DFT results

[r2SCAN meta-GGA] cubic Cu (copper) in Fm-3m, substitutional-interstitial Ta-H pair (Ta on the Cu site), 108-site supercell, pair separation 1.91 Å, 3 common host neighbors, H coordinated by 3 Cu: excess relaxation volume of the pair over the two separated defects combined = 1.6 Å^3, maximum displacement d_max of the host atoms = 0.18 Å, QTAIM atomic charge q(Ta) = 1.22 e, closest Ta-Cu contact = 2.58 Å, off-center displacement of Ta = 0.03 Å, QTAIM atomic charge q(H) = -0.36 e